We ran DFT-HSE06 on a Si dangling bond (backed by three Si, a centre of the Pb family) near the interface of SiO2 on Si0.75Ge0.25(110) pseudomorphic to Si (0.7 Å into the Si0.75Ge0.25 from interface 2, total charge 0, reaction: Si-H + HF → Si-F + H2) (remark: one path at one site in one model; an end point may not be fully relaxed; the path dips below its start; not checked against measurements) and found that its energy of the initial state relative to the neutral passivated site alone and HF in the gas is 0.67 eV.